- tetragonal NaMgAsO₄ in I4̄, tetragonal: r²SCAN+D3(BJ)-ATM ε(0) 5
- triclinic BaAl₂SiSe₆ in P1, triclinic: DFT-PBEsol ε(0) 14
- cubic Rb₂PdH₆ in Fm3̄m, cubic: DFT-PBEsol ε(0) 6
- monoclinic Na₂YInO₄ in P2/m, monoclinic, cell parameters taken from Na₂YBiO₄: r²SCAN+D3(BJ) ε(0) 16
- Ba3SnS4 in Pmm2: DFT-PBEsol (remark: doubtful) ε(0) 33
- tetragonal ordered In₀.₅Al₀.₅P in P4̄m2, tetragonal, +1.5% biaxial strain parallel to (100): DFT-r2SCAN ε(0) 11
- tetragonal ordered KLiSe₀.₅Te₀.₅ in P4mm, tetragonal, ε = +2.4% along [110], all other strain components zero: DFT-PBEsol ε(0) 9
- Cd2Zn3SSe4 in Cm: DFT-PBEsol (remark: doubtful) ε(0) 11
- monoclinic InAl₃Ga₂N₆ in Cm, monoclinic, -1.5% biaxial strain parallel to (001): DFT-PBEsol ε(0) 10
- cubic magnesium dioxide: r²SCAN+D3(BJ) ε(0) 6
- zinc-blende AlAs in F-43m, -3% uniaxial strain along [110]: DFT-r2SCAN ε(0) 10; vs measured: unstrained AlAs (zincblende, F-43m): static permittivity 10.1 (300 K)
- BaSr2Pb3S6 in C2/m: DFT-r2SCAN ε(0) 34
- rhombohedral LiYSSe in R3m, rhombohedral: DFT (LDA) ε(0) 18
- monoclinic Na₂CdSiSe₂Te₂ in C2, monoclinic: DFT-r2SCAN ε(0) 12
- trigonal SrPtSeO₆ in P312, trigonal, cell parameters taken from SrPtWO₆: r²SCAN+D3(BJ)-ATM ε(0) 11
- double perovskite NaLa₂TaO₆, ε = +3% along [100], all other strain components zero: DFT-r2SCAN ε(0) 32